We ran HSE06 hybrid DFT on a neutral O_i center in trigonal Se2TeZn3 [P3m1, trigonal] (48-atom cell, from the pure elements) (remark: doubtful: it includes the strain energy of another functional's geometry) and found that its defect formation enthalpy ΔH_f is -0.12 eV. When a neutral V_K center (site 2 of 2) in monoclinic BiK2S4Y [P2/m, monoclinic] (32-atom cell, from the pure elements) is calculated with PET-OMat-S (machine-learned potential), the defect formation enthalpy ΔH_f is 2.80 eV. When a neutral Ge_V center in tetragonal Ge2Ti2V [P4/mbm, tetragonal] (30-atom cell, from the pure elements) is calculated with MS0 (remark: doubtful: it includes the strain energy of another functional's geometry), the defect formation enthalpy ΔH_f is 1.60 eV. We ran r2SCAN meta-GGA on a neutral Ga_i center in tetragonal GaLa3O [P4/mmm, tetragonal] (25-atom cell, from the pure elements) and found that its defect formation enthalpy ΔH_f is 0.43 eV. We ran HSE06 hybrid DFT on a neutral Sr_Mg center (8-fold site) in tetragonal AlMg3Sr4 [P4/mmm, tetragonal] (32-atom cell, from the pure elements) (remark: doubtful: it includes the strain energy of another functional's geometry) and found that its defect formation enthalpy ΔH_f is 0.64 eV. We ran r2SCAN meta-GGA on a neutral v_V center in cubic Ir7V [Fm-3m, cubic] (32-atom cell, Ir-rich) (remark: doubtful) and found that its defect formation enthalpy ΔH_f is 0.99 eV. We ran DFT (PBEsol) on a neutral C_i center in tetragonal Ag12GaZn3 [P4/mmm, tetragonal] (32-atom cell, from the pure elements) and found that its defect formation enthalpy ΔH_f is 3.30 eV. When a neutral V_Sb center (4-fold site) in tetragonal LaRh4Sb3Sr2 [P-4m2, tetragonal] (30-atom cell, from the pure elements) is calculated with MACE-MPA-0 (machine-learned potential), the defect formation enthalpy ΔH_f is 2.55 eV. We ran r²SCAN+D3(BJ)+SOC on a neutral V_In center (site 1 of 3) in monoclinic GaIn3P2Sb2 [Pm, monoclinic] (32-atom cell, from the pure elements) (remark: doubtful: it includes the strain energy of another functional's geometry) and found that its defect formation enthalpy ΔH_f is 2.04 eV. When a neutral Li vacancy (9-fold site) in Li14P2N6O3 [P-3] (25-atom cell, from the pure elements) is calculated with r2SCAN meta-GGA, the defect formation enthalpy ΔH_f is 2.33 eV. We ran rev-vdW-DF2 on a neutral Pt_i center in tetragonal Ge4Pt3RuSr2 [P-4m2, tetragonal] (30-atom cell, from the pure elements) (remark: doubtful: it includes the strain energy of another functional's geometry) and found that its defect formation enthalpy ΔH_f is 2.17 eV. When a neutral N vacancy (site 2 of 6) in HfZrTi4N6 [P3m1] (48-atom cell, from the pure elements) is calculated with r²SCAN+SOC (remark: doubtful: it includes the strain energy of another functional's geometry), the defect formation enthalpy ΔH_f is 3.26 eV. We ran r²SCAN+D3(BJ)-ATM on a neutral Mg-on-Ti antisite in MgTi3C [Pm-3m] (40-atom cell, from the pure elements) and found that its defect formation enthalpy ΔH_f is 1.31 eV. When a neutral V_Ta center in rhombohedral Mg5N8Ta3 [R-3m, rhombohedral] (32-atom cell, from the pure elements) is calculated with r²SCAN+rVV10, the defect formation enthalpy ΔH_f is 9.23 eV. When a neutral V_Al center (site 3 of 3) in triclinic Al3Ga3InSb7 [P1, triclinic] (28-atom cell, from the pure elements) is calculated with r²SCAN+D3(BJ)-ATM (remark: doubtful), the defect formation enthalpy ΔH_f is 2.67 eV. When a neutral Pd_i center in rhombohedral BiPd2Sr [R-3m, rhombohedral] (32-atom cell, from the pure elements) is calculated with DFT (PBEsol), the defect formation enthalpy ΔH_f is -0.27 eV. When a neutral Si_Nb center in rhombohedral C5NbSi4 [R3m, rhombohedral] (40-atom cell, from the pure elements) is calculated with DFT (PBEsol), the defect formation enthalpy ΔH_f is -0.67 eV. When a neutral V_Sn center in trigonal BaSn2SrZn2 [P-3m1, trigonal] (24-atom cell, from the pure elements) is calculated with DFT (PBEsol), the defect formation enthalpy ΔH_f is 2.27 eV. When a neutral Ge_i center in monoclinic CGe11 [C2, monoclinic] (24-atom cell, Ge-rich) is calculated with mBEEF (remark: doubtful: it includes the strain energy of another functional's geometry), the defect formation enthalpy ΔH_f is 1.19 eV. When a neutral Zr vacancy in ScZrTiAl [P4/nmm] (32-atom cell, from the pure elements) is calculated with r2SCAN meta-GGA, the defect formation enthalpy ΔH_f is 2.71 eV. We ran HSE06 hybrid DFT on a neutral La-on-Fe antisite (site 2 of 2) in CaLa3Fe4O12 [Pm] (40-atom cell, from the pure elements) (remark: doubtful: it includes the strain energy of another functional's geometry) and found that its defect formation enthalpy ΔH_f is -1.02 eV. We ran DFT-LDA on a neutral V_In center (site 2 of 2) in rhombohedral As2GaIn [R3, rhombohedral] (32-atom cell, from the pure elements) (remark: doubtful: it includes the strain energy of another functional's geometry) and found that its defect formation enthalpy ΔH_f is 2.16 eV. We ran DFT (PBEsol) on a neutral Ta_Co center in cubic CoFeTaTi [F-43m, cubic] (32-atom cell, from the pure elements) and found that its defect formation enthalpy ΔH_f is 1.05 eV. When a neutral V_Al center in trigonal AlCuPt [P-3m1, trigonal] (36-atom cell, from the pure elements) is calculated with PET-OMat-S (machine-learned potential), the defect formation enthalpy ΔH_f is 2.27 eV.